According to r2SCAN, Ca2ZnNSb in P21/m (+1% biaxial strain in the (100) plane) has an energy relative to the unstrained cell of 1.412 meV/atom and a mean in-plane stress, positive in tension of 1.077 GPa.

At the SevenNet-0 (machine-learned potential) level, Ga3Co2 in P-3m1 (uniaxial strain ∥ [0001]: -1%) shows an energy relative to the unstrained cell of 0.898 meV/atom and a uniaxial stress, positive in tension of -2.133 GPa.

According to revTPSS, NbRuGe in P-6m2 has a volume of 15 Å³ per atom.

At the HSE06 level, Sn4Co2Y3 in P-6 shows a formation energy of -0.5 eV per atom.

At the LDA level, UGa in P-6m2 (remark: doubtful) shows a largest spin moment on one atom of 0.000 μB.

According to LDA, Ir3MnO8 in R-3m has a density of states within about 0.4 eV of the Fermi level of 0.696 states/eV per atom, a spin polarisation near the Fermi level of 1.44 % and a largest spin moment on one atom of 2.523 μB.

At the r2SCAN level, Cu4IrNiAl6 in P4mm (on the lattice of Ru4IrNiAl6) shows a mean distance to the nearest neighbour of 2.556 Å and a mean distance from the Cu site to its first shell of neighbours of 2.682 Å.

According to HSE03, CdHgSe2 in P4/mmm (on the lattice of CdHgS2) has a density of states within about 0.2 eV of the Fermi level of 0.210 states/eV per atom and a mean Fermi velocity of 7.322 10⁵ m/s.